Simulation summary

With DFT (r2SCAN), we obtain for the MgHfO3(11-20) surface (R3c) a γ_surf of 1.81 J/m2. With r²SCAN+rVV10, we obtain for the Sb2TeS2(1 0 0) surface (C2/m) a γ_surf of 0.18 J/m2. Calculations on the AgAlGeTe4(1 2 1) surface (I-4) with DFT (r2SCAN) yield a γ_surf of 0.39 J/m2. With DFT (r2SCAN), we obtain for the (111) surface of Ta4BeB3 (Pmm2) a γ_surf of 3.43 J/m2. Calculations on the LaCo4B(10-11) surface (P6/mmm) with DFT (r2SCAN) yield a γ_surf of 1.72 J/m2. Calculations on the (100) surface of W2Co21B6 (Fm-3m) with DFT (r2SCAN) yield a γ_surf of 3.04 J/m2. With DFT (r2SCAN), we obtain for the YPt2B(10-11) surface (P6_222) a γ_surf of 1.84 J/m2. With DFT (r2SCAN), we obtain for the Mg2HgZnS4(1 0 2) surface (I-42m) a γ_surf of 0.53 J/m2.